1. AgPbCl3 (Pm): r²SCAN static dielectric constant ε0 13.5